An O atom (neighbours Ga at 1.79 Å (which has 4 O), Zn at 1.88 Å (4 O), Zn at 1.97 Å (4 O); 2.54 Å from the defect) at interstitial H (charge 0; as H on metal; nearest metals Zn at 1.8 Å, Ga at 2.4 Å, Ga at 2.6 Å, Ga at 3.1 Å and Ga at 3.3 Å) in amorphous In-Ga-Zn oxide (In:Ga:Zn = 1:3:2) was studied in r²SCAN (remark: a learned potential made the glass; this form is never the stable one in HSE06), where its s-projected atomic spin population (PAW sphere) equals 0.003 electrons and its p-projected spin density integrated over the atomic PAW sphere equals 0.097 electrons.

structurally rearranged fluorine-bearing amorphous SiO2 with 1.4 oxygen atoms per square nanometer each replaced by 2 F (1.45 nm² surface cell) was studied in r²SCAN+rVV10 (remark: one patch of a glass that a learned potential made), where its valence-band maximum (VBM) of the upper half-slab on the absolute vacuum scale equals -9.33 eV and its LUMO level of the upper half of the slab relative to vacuum equals -2.44 eV.